Simulation summary

Q: What does DFT-r2SCAN give for Ag2Mg29GeO32 (Cmmm)?
A: The free energy of adsorbed OH is 0.90 eV.

Task: estimate the r2SCAN+U result for Sr10CoFe4Mo5O30 (P-1).
Answer: free energy of adsorbed OH -0.41 eV, overpotential of oxygen evolution 1.20 V, free energy of the step from OH to O 0.92 eV and distance from 1.6 eV of the free energy of the step from OH to O 0.68 eV

Q: What does DFT-r2SCAN give for Gd2IrO6 (P2/c)?
A: The free energy of adsorbed OH is 0.95 eV, the overpotential of oxygen evolution is 0.49 V, the free energy of the step from OH to O is 1.72 eV and the distance from 1.6 eV of the free energy of the step from OH to O is 0.12 eV.

Task: estimate the r2SCAN+U result for Ta2VO6 (P4_2/mnm).
Answer: free energy of adsorbed OH -0.17 eV, overpotential of oxygen evolution 1.46 V, free energy of the step from OH to O 0.40 eV and distance from 1.6 eV of the free energy of the step from OH to O 1.20 eV

Task: estimate the r2SCAN+U result for ZnMnAs2O7 (P21/c).
Answer: free energy of adsorbed OH 1.20 eV, overpotential of oxygen evolution 0.90 V and free energy of the step from OH to O 2.13 eV

Q: What does r2SCAN+U give for beta-MnO2 (P4_2/mnm)?
A: The free energy of adsorbed OH is 1.29 eV, the overpotential of oxygen evolution is 1.01 V, the free energy of the step from OH to O is 2.24 eV and the distance from 1.6 eV of the free energy of the step from OH to O is 0.64 eV.

Q: What does DFT-r2SCAN give for LaMoO5 (P-1)?
A: The free energy of adsorbed OH is 0.88 eV.